First-principles data

MgLi2SnS4 [I-42m]
functional: DFT-HSE06
remark: doubtful
harmonic mean of the directional hole effective masses: 0.766 m_e

C8H9NOS [P-1]
functional: SCAN+rVV10
remark: doubtful
harmonic mean of the directional hole effective masses: 3.180 m_e

Sc2GaF9 [P-3m1, No. 164]
functional: DFT-r2SCAN
remark: doubtful
harmonic mean of the directional hole effective masses: 3.199 m_e

C14H8S2 [P2_1/c, No. 14], in the C14H8Se2 lattice
functional: DFT (LDA)
harmonic mean of the directional hole effective masses: 4.540 m_e

thortveitite-type In2Ge2O7 [C2/m], +1.5% shear strain between [001] and [010]
functional: r²SCAN+D3(BJ)
remark: doubtful
harmonic mean of the directional hole effective masses: 1.404 m_e

BiOF [R-3m], +3% shear strain between [1-100] and [0001]
functional: PBEsol+D3
harmonic mean of the directional hole effective masses: 1.528 m_e
strain energy: 1.761 meV/atom
shear stress: 1.248 GPa

CsNa2OCl [P4/mbm, No. 127]
functional: DFT-PBEsol
remark: doubtful
harmonic mean of the directional hole effective masses: 0.981 m_e

AsSeF [P21]
functional: rVV10
harmonic mean of the directional hole effective masses: 0.778 m_e
Hill-averaged shear modulus G_H: 13.06 GPa
E_VRH: 32.36 GPa
Poisson's ratio ν_H in the Hill approximation: 0.239

MgCdZn2Te4 [Amm2, No. 38]
functional: LAK
harmonic mean of the directional hole effective masses: 0.285 m_e

SnB2Te4 [I422, No. 97]
functional: DFT-r2SCAN
harmonic mean of the directional hole effective masses: 0.327 m_e

magnesium hexafluorogermanate [P-31c, No. 163]
functional: BEEF-vdW
remark: doubtful
harmonic mean of the directional hole effective masses: 7.708 m_e

FeSbTe [P2_1/c, No. 14], uniaxial strain ∥ [100]: +2.25%, transverse dimensions constant
functional: DFT-PBEsol
harmonic mean of the directional hole effective masses: 0.635 m_e
strain energy: 6.742 meV/atom
uniaxial stress (+ tensile, − compressive): 4.817 GPa

SiP2O6F2 [P-3, No. 147]
functional: DFT (LDA)
remark: doubtful
harmonic mean of the directional hole effective masses: 2.683 m_e

Cs2CuBrCl6 [I4/mmm, No. 139]
functional: DFT (LDA)
remark: doubtful
harmonic mean of the directional hole effective masses: 0.808 m_e

K2NaGeOF5 [I4mm, No. 107], +2.25% (110) biaxial strain, out-of-plane dimension fixed
functional: DFT-PBEsol
harmonic mean of the directional hole effective masses: 2.731 m_e
strain energy: 2.847 meV/atom
direction-averaged in-plane stress σ_ip (positive for tension): 1.904 GPa

Sr2YBiO2Te3 [Cm, No. 8], biaxial ε_∥ = -2.4%, (001) plane
functional: DFT-r2SCAN
harmonic mean of the directional hole effective masses: 0.528 m_e
strain energy: 8.937 meV/atom
direction-averaged in-plane stress σ_ip (positive for tension): -2.155 GPa